r2SCAN+rVV10 gives P4/nmm Ta2Se(001) on F-43m SiC(110) (remark: this method failed a lab check: work of separation) a work of interfacial separation of 0.50 J/m^2.
r2SCAN+rVV10 predicts that the cubic YPd3(111)/monoclinic MoO2(010) interface has a work of interfacial separation of 2.04 J/m^2, a shortest film–substrate distance of 2.21 angstrom and a work function difference (film minus the substrate) of -2.01 eV.